DFT results

bixbyite In2O3 (Ia-3, #206), Ca_In, In site surrounded by 6 O atoms averaging 2.18 Å away, m_tot(q = 0) = 1 μB, m_tot(q = -1) = 0 μB; HISS (remark: the same atoms are lower as another defect; the host also self-traps holes; such values missed their lab check); vertical photoionization energy (hole release from charge 0): 2.58 eV
bixbyite Y2O3, Zn_Y, Y site surrounded by 6 O atoms averaging 2.28 Å away, m_tot(q = -2) = 1 μB, m_tot(q = -3) = 0 μB; DD-r2SCAN (remark: it has rearranged away from the named sites; one charge is never the lowest (negative U); such values missed their lab check); vertical photoionization energy (electron release from charge -3): 2.35 eV
anatase (TiO2), N_O, total magnetic moment 2 μB for q = +3 and 1 μB for q = +2, metastable configuration at q = +3; HSE06 (remark: one charge is never the lowest (negative U); the host also self-traps holes; such energies were too low in their lab check); vertical photoionization energy (hole release from charge +3): 2.95 eV
baddeleyite (ZrO2), Pb_Zr, net magnetization 1 μB (q = +1), 0 μB (q = 0); HSE06 (remark: the host also self-traps holes; such energies were too low in their lab check); vertical photoionization energy (hole release from charge +1): 1.82 eV
rutile GeO2 (P42/mnm), vacancy of O, net spin 0 μB at charge +2 and 1 μB at charge +1; HSE06 (remark: one charge is never the lowest (negative U); such energies were too low in their lab check); vertical photoionization energy (electron release from charge +1): 2.39 eV; vertical emission energy if radiative (hole capture at charge +1): 1.39 eV
corundum (Al2O3), F_O, net magnetization 1 μB (q = 0), 0 μB (q = -1); HISS (remark: one charge is never the lowest (negative U); it has rearranged away from the named sites; such values missed their lab check); vertical photoionization energy (electron release from charge -1): 4.50 eV; vertical emission energy if radiative (hole capture at charge -1): 4.95 eV
4H-SiC, (Mg_Si + F_i) complex, hexagonal Si site, spin moment 0 μB in charge state -1 and 1 μB in charge state -2, metastable in charge state -1; DD-r2SCAN (remark: a lower electronic state was found; one charge is never the lowest (negative U); such values missed their lab check); vertical photoionization energy (electron release from charge -2): 2.95 eV; vertical emission energy if radiative (hole capture at charge -2): 0.56 eV
baddeleyite-type HfO2, (Sc_Hf + V_O) complex, O site surrounded by 3 Hf atoms averaging 2.08 Å away, m_tot(q = +2) = 1 μB, m_tot(q = +1) = 0 μB; HSE06 (remark: the host also self-traps holes; such energies were too low in their lab check); vertical photoionization energy (hole release from charge +2): 1.71 eV